Calculated properties

Si-I, ($\mathrm{C_{Si}}$ + $\mathrm{V_{Si}}$) complex, charge -1, spin 1/2, about Cs symmetry, nucleus: Si with 4 Si at 2.34 to 2.38 Å, 5.91 Å from the atom with the most spin, mean of 2 alike / PBEsol on HSE06 geometries (remark: the isotropic part lacks core polarization) / isotropic HFCC of ²⁹Si -14.2 MHz / axial component b of the ²⁹Si hyperfine tensor (A∥ = a + 2b) -3.46 MHz